{"compound": "Li2TaNbO6", "space_group": "R-3", "system": "(11-20) surface, 7.7 Å film", "method": "vdW-DF-C09", "remark": "doubtful: the cells may differ in a second way, such as a distortion that only some of them made, so their differences needn't come from the stated change", "calculated band gap [eV]": 2.69}
{"compound": "orthorhombic Al1 As1 Sc1 V1", "space_group": "Pmn21", "system": "(100) facet, film 3.7 angstroms in thickness", "method": "BLYP", "remark": "doubtful: it includes the strain energy of another functional's geometry", "surface energy [J/m2]": 0.70}
{"compound": "hexagonal Se1 Te1 W1", "space_group": "P63mc", "system": "isolated sheet, 1 layer thick", "method": "LDA", "remark": "doubtful", "electron affinity [eV]": 4.26}
{"compound": "Al3InSb4", "space_group": "P-43m", "system": "Sn substituting for Sb, 1 in 16", "method": "MACE-MPA-0 (machine-learned potential)", "substitution energy [eV]": 0.64}